Computed values

With r²SCAN, we obtain for the alpha-calcium pentafluoroaluminate(10-2) surface (F-terminated, with CaAlF3 beneath) a height of occupied surface states above the valence-band maximum (VBM) of 0.13 eV, a lowest empty surface level below the bottom of the conduction band of 0.47 eV and an isotropic part of the surface stress tensor (positive for tension) of 0.8 N/m.

With r²SCAN, we obtain for the KNa2CuO2(100) surface [I4mm, no. 107] (KNa2CuO2-terminated, with KNa2CuO2 beneath) a height of occupied surface states above the valence-band maximum (VBM) of 0.15 eV, a lowest empty surface level below the bottom of the conduction band of 0.62 eV and an isotropic part of the surface stress tensor (positive for tension) of 0.2 N/m.

Calculations on the (001) surface of Te2O5 [P21] (ending in O over Te) with r²SCAN yield a height of occupied surface states above the valence-band maximum (VBM) of 0.22 eV and an isotropic part of the surface stress tensor (positive for tension) of 0.1 N/m.

With r²SCAN, we obtain for the LiScSi2O6 pyroxene(100) surface [C2/c, no. 15] (terminated by half a plane of O, with O, Si, half a plane of O and LiSc beneath) a height of occupied surface states above the valence-band maximum (VBM) of 0.27 eV, a lowest empty surface level below the bottom of the conduction band of 0.21 eV and an isotropic part of the surface stress tensor (positive for tension) of -0.6 N/m.

Calculations on the MgGa2F6(11-1) surface [C2/c, no. 15] (terminated by F (out of MgF), with Mg (out of MgF) and 3 F beneath) with r²SCAN yield a height of occupied surface states above the valence-band maximum (VBM) of 0.16 eV and an isotropic part of the surface stress tensor (positive for tension) of 0.2 N/m.

Calculations on the (01-12) surface of beta-SrCN2 [R-3m] (ending in N over SrC) with r²SCAN yield a height of occupied surface states above the valence-band maximum (VBM) of 0.20 eV and an isotropic part of the surface stress tensor (positive for tension) of -0.3 N/m.

With r²SCAN, we obtain for the Sr3Al4O9(001) surface [P-1, no. 2] (Al-terminated, with 3 O beneath) a height of occupied surface states above the valence-band maximum (VBM) of 0.71 eV, a lowest empty surface level below the bottom of the conduction band of 0.20 eV and an isotropic part of the surface stress tensor (positive for tension) of 0.7 N/m.

With r²SCAN, we obtain for the CaCuP2O7(001) surface [P2_1/c, no. 14] (terminated by half a plane of O, with P, O, O, half a plane of O and Cu beneath) a height of occupied surface states above the valence-band maximum (VBM) of 0.68 eV and an isotropic part of the surface stress tensor (positive for tension) of 2.2 N/m.